Simulation summary

Formula	Symmetry	Case	Method	Remark	Result
surface site with coordination number 5 on α-AlF3(01-12)	-	ligand transfer F* + BCl3 → Cl* + BFCl2, which hands Cl to a top Al atom (originally bonded to 5 F), 1.92 nm² slab cell	r2SCAN+rVV10	not checked against measurements; the ligand ends on another atom	reaction energy (from the separated reactants to the separated products) -0.25 eV; desorption energy of the gaseous product 0.37 eV
near-interface Al_In plus H in an a-HfO2/a-In3GaZn2O8 stack	-	3.3 Å from interface 1 on the amorphous In3GaZn2O8 side	HISS	one site in one model; not checked against measurements	binding energy (positive if bound) relative to a free H atom (charge +1 before and after) 4.87 eV; binding energy (positive if bound) relative to a free H atom (Fermi level at mid-gap of amorphous In3GaZn2O8) 3.83 eV; binding energy (positive if bound) relative to a free H atom (Fermi level at the CBM of amorphous In3GaZn2O8) 2.23 eV
Heusler Pd2ScAl	Fm-3m	(001) top surface, current along [110], single crystal with fully diffuse surfaces	r2SCAN + a Boltzmann size-effect model	not checked against measurements; its bulk resistivity comes from a calculation that missed its lab check; the lattice has imaginary phonons at 295 K in one or more functionals	square-wire resistivity at 295 K (5 nm wide) 44.0 μΩ cm; square-wire resistivity at 295 K (10 nm wide) 31.9 μΩ cm; square-wire resistivity at 295 K (20 nm wide) 26.1 μΩ cm
atomic O adsorbed on GaN(0001), with H on three in four of the top Ga atoms	-	coverage 0.95 per nm², reacted: OH (with H from the surface, on Ga)	RPBE-D3//r2SCAN+rVV10	not checked against measurements; the slab has an unscreened polarization field; other products may be lower	reactive adsorption energy from the gas (negative if exothermic) -5.59 eV
inward carbon diffusion at NbSi2(10-12) (Si-terminated)	-	starting at the energetically preferred surface site and ending at the preferred site in the first 2.15 Å below the surface, 1.0 C atoms/nm²	rev-vdW-DF2 + harmonic transition-state theory	not checked against measurements	log10 of the rate constant in s⁻¹ (200 °C) 0.1; log10 of the rate constant in s⁻¹ (300 °C) 2.3; log10 of the rate constant in s⁻¹ (400 °C) 3.9
ordered Hf0.5Zr0.5O2	P21	Hf-site Ga, ordered alloy	r2SCAN with HSE06 band edges	this method missed its lab check on levels	zero phonon line (electron capture at charge 0) 4.78 eV; relaxation energy (electron capture at charge 0) 1.15 eV; mean phonon energy (electron capture at charge 0) 52 meV; lower bound on the Huang Rhys factor (electron capture at charge 0) 22.2; classical barrier to nonradiative capture (electron capture at charge 0) 2.87 eV; emission width at 300 K (electron capture at charge 0) 0.66 eV
TiSi2	Cmcm	titanium–silicon divacancy	RPBE	the same calculation in r2SCAN missed its lab check on diffusion in compounds; a lower path may exist	migration barrier (along a) 1.97 eV; activation energy of diffusion, formation plus migration (along a, stoichiometric crystal at 300 °C) 3.78 eV; migration barrier (along b) 2.81 eV; activation energy of diffusion, formation plus migration (along b, stoichiometric crystal at 300 °C) 4.61 eV; migration barrier (along c) 1.98 eV; activation energy of diffusion, formation plus migration (along c, stoichiometric crystal at 300 °C) 3.79 eV
gaseous NMe2	-	name: dimethylaminyl radical	B2GP-PLYP-D3(BJ)//ωB97X-D3(BJ)	a ground state's spin is unsure; the ion is taken intact, though it has a lower isomer	adiabatic ionization energy 8.81 eV